PBEsol in Quantum ESPRESSO on VASP's geometries predicts that a CuInP2S6 monolayer (CuInP2S6-type) (at -2% biaxial strain, uniform polarization reversal at fixed lattice) (remark: not checked against measurements) has a switching barrier of 174.60 meV per 10-atom cell.